DFT results

Calculations on CSi7 (P-43m) with PET-OMat-S (machine-learned potential) yield a GH of 64.85 GPa, a Hill-averaged Young's modulus of 160.6 GPa, a C11 of 166.9 GPa, a C12 of 69.98 GPa, a C44 of 78.82 GPa and a VRH Poisson's ratio of 0.238. Calculations on Ca2TiGeN4 (I-4) with PBEsol (remark: doubtful: the cell's symmetry or starting geometry may have kept it from a lower structure) yield a length of lattice vector a of 5.374 Å, a c of 7.587 Å, a crystal density of 3.891 g/cc, an average nearest-neighbour interatomic distance of 2.011 Å, a minimum first-shell distance around Ge of 1.875 Å and a distance from Ge to its farthest first-shell neighbor of 1.875 Å. Calculations on ordered Sc0.5In0.5N (Cm, No. 8) (under uniaxial strain of -2.25% in the [010] direction, other dimensions fixed) with PET-MAD-S 1.6+D3(BJ) (machine-learned potential) yield an E_strain of 7.832 meV atom⁻¹ and a σ_uniaxial (tensile > 0) of -9.610 GPa. Calculations on CoCu (Cmmm, No. 65) (under an applied pressure of 6 GPa) with PBEsol yield an atomic volume of 11 A^3/atom. With PBE, we obtain for a sheet of AlI3 (+2% biaxial strain in its plane) an ionization energy of 6.4 eV. Calculations on NbMoN2 (P-3m1, No. 164) (under biaxial strain of +3% in the (11-20) plane) with WC yield a near-Fermi-level density of states (DOS, window half-width ≈ 0.2 eV) of 0.427 states/eV per atom. Calculations on Ga2PAs (P-4m2) with WC yield an electron effective mass m* of 0.06 m_0. Calculations on Zr2TiNiSi4 (Pm, No. 6) (under biaxial strain of -3% in the (100) plane) with MACE-MPA-0 (machine-learned potential) yield an E_strain of 19.93 meV atom⁻¹ and an average in-plane stress (σxx + σyy)/2 (tensile > 0) of -7.602 GPa.